Task: estimate the an optimally tuned hybrid (PBE-based) result for YSbI6 (R3).
Answer: tuned short-range exact-exchange admixture 39.4 % and spread of the WF selected for tuning 2.37 Å²

Task: estimate the an optimally tuned hybrid (PBE-based) result for YMgAlGeO<sub>6</sub> (C2/c, no. 15).
Answer: tuned short-range exact-exchange admixture 32.1 % and spread of the WF selected for tuning 1.09 Å²

Q: What does an optimally tuned hybrid (PBE-based) give for Al<sub>32</sub>AsP<sub>31</sub> (Pm, no. 6)?
A: The tuned short-range exact-exchange admixture is 31.6 % and the spread of the WF selected for tuning is 2.81 Å².

Q: What does an optimally tuned hybrid (PBE-based) give for MoSeS (P3m1, no. 156)?
A: The tuned short-range exact-exchange admixture is 7.4 % and the spread of the WF selected for tuning is 4.29 Å².

Q: What does an optimally tuned hybrid (PBE-based) give for Mg<sub>2</sub>As<sub>2</sub>O<sub>7</sub> (P2<sub>1</sub>/c, no. 14)?
A: The tuned short-range exact-exchange admixture is 31.9 % and the spread of the WF selected for tuning is 0.85 Å².